Computed values

SiC (silicon carbide) (space group P6_3mc, No. 186), carbon recoil atom, 4H stacking, struck atom on one of the non-equivalent sites with 4 Si first neighbours, 0 K cell of 192 atoms, knock-on direction [0.45 0.55 -1 0.12], tilted 26° from the vector to a bonded neighbour, C atom 3.0 Å ahead along the recoil line and 0.8 Å off it, individual trajectory with 51.4 eV initial kinetic energy | HSE06 on r2SCAN geometries (remark: not checked against measurements) | total formation energy of the relaxed residual defects: 8.98 eV
Si2N2O, recoiling O atom, sinoite structure, axes c < b < a, bonded to 2 Si, 200-atom cell at 0 K, kicked along [-0.18 0.26 1], 61° from pointing at a bonded neighbour, on a line that passes 1.3 Å from the N atom 2.5 Å ahead, one trajectory after a recoil of 18.8 eV | PBEsol on r2SCAN geometries (remark: not checked against measurements) | total formation energy of the relaxed residual defects: 6.98 eV
Sb2Te3 (antimony(III) telluride), tellurium recoil atom, tetradymite-type host, struck atom bonded to 6 Sb, 140-atom supercell, 0 K, lattice from r2SCAN+rVV10, kick about 3° from [0001], 48° from a neighbour bond, straight-line path 2.4 Å from the Sb atom 2.1 Å ahead, one MD trajectory after a 10.9 eV recoil | HSE06 on r2SCAN geometries (remark: not checked against measurements) | total formation energy of the relaxed residual defects: 3.11 eV
BN (space group F-43m), recoiling B atom, bonded to 4 N, 184-atom cell at 0 K, kicked about 3° off [110], 38° from pointing at a bonded neighbour, on a line that passes 0.1 Å from the B atom 2.5 Å ahead, one trajectory after a recoil of 27.1 eV | RPBE on r2SCAN geometries (remark: not checked against measurements) | total formation energy of the relaxed residual defects: 14.09 eV
WS2 (tungsten disulphide), sulfur recoil atom, 2H, bonded to 3 W, 150-atom periodic cell, 0 K, lattice optimised with r2SCAN+rVV10, four-index PKA direction [-1 0.04 0.96 0.42], 4° from the closest bond, path 0.2 Å from the W atom lying 2.4 Å ahead, ER = 17.2 eV (single run) | HSE06 on r2SCAN geometries (remark: not checked against measurements) | total formation energy of the relaxed residual defects: 6.65 eV
AlAs (aluminum arsenide) (space group F-43m, No. 216), arsenic recoil atom, struck atom bonded to 4 Al, 14.3 eV transferred, single event, 144 atoms per cell, 0 K, initial momentum along [1 0.08 0.09], 55° off the direction to a bonded atom, Al lying 4.5 Å downrange at a lateral offset of 1.5 Å | RPBE on r2SCAN geometries (remark: not checked against measurements) | total formation energy of the relaxed residual defects: 7.19 eV
WSe2, recoiling W atom, 2H polytype, bonded to 6 Se, 150-atom cell at 0 K, at r2SCAN+rVV10's lattice, kicked about 3° off [10-10], 65° from pointing at a bonded neighbour, on a line that passes 1.5 Å from the W atom 2.9 Å ahead, one trajectory after a recoil of 29.7 eV | r²SCAN (remark: not checked against measurements) | total formation energy of the relaxed residual defects: 9.06 eV
InP (indium(III) phosphide) (space group F-43m, No. 216), phosphorus recoil atom, primary knock-on atom with 4 bonds to In, initial kinetic energy 10.9 eV, directed along [0.75 0.4 1], 54° from head-on with a bonded neighbor, aimed 1.4 Å wide of the P atom 3.9 Å ahead, one 144-atom simulation at 0 K | RPBE on r2SCAN geometries (remark: not checked against measurements) | total formation energy of the relaxed residual defects: 2.88 eV
GaN (space group P63mc), recoiling N atom, wurtzite structure, bonded to 4 Ga, 192-atom cell at 0 K, kicked about 3° off [000-1], 3° from pointing at a bonded neighbour, on a line that passes 0.1 Å from the Ga atom 1.9 Å ahead | r2SCAN molecular dynamics (remark: not checked against measurements) | E_stored (relaxed defects, E_PKA = 74 eV): 8.16 eV
InGaZnO4 (IGZO), oxygen recoil atom, layered structure with Ga/Zn ordering, lattice parameters b < a < c, bonded to 1 Ga and 3 In, 182-atom cell, 0 K, knock-on direction roughly 3° off [-100], 28° away from the nearest bond direction, path passing 1.1 Å from the In atom 2.0 Å ahead, one trajectory after a 22.6 eV recoil | PBEsol on r2SCAN geometries (remark: not checked against measurements; may depend on the k-points and the cell's size) | total formation energy of the relaxed residual defects: 4.49 eV